Simulation summary

a Si dangling bond (backed by two Si and one O) near the interface of Al-doped HfO2/SiO2 on Si(001) (0.6 Å into the Si from interface 1, the upper (001) face of Si against SiO2) was studied in TASK (remark: one site in one model; the same calculation in HSE06 failed its lab check), where its effective electron correlation energy, U_eff, of the defect in charge state 0 equals 1.09 eV.